DFT results

compound  space group  theory  result
Y2TiSnO6  P21/m  r2SCAN+rVV10  calculated Eg 1.5 eV
Heusler Cu2HfAl  Fm-3m  r2SCAN  bulk modulus K 149 GPa